Compound & Case & Method & Remark & Electronic energy change from the isolated reactants to intermediate 3 (adduct) [kJ/mol] & Electronic energy of the fourth transition state (hydrogen transfer) relative to the isolated reactants [kJ/mol] & ΔE(INT4, adduct) vs. separated reactants [kJ/mol] & Electronic energy of the fifth transition state relative to the separated reactants (Ge-O breaks and H transfer) [kJ/mol] & Electronic energy ΔE of the product complex referenced to the free reactants [kJ/mol] \\
\hline
Ge-O bond scission of GeF3-OSi(OH)3 by water in aqueous solution, as a cluster model of Ge silicate & associative mechanism, in pure water, 3 extra water molecules treated explicitly & ωB97M-V/SMD//B3LYP-D4 & this method missed its lab check & -101.1 & -79.7 & -79.2 & -75.7 & -103.4 \\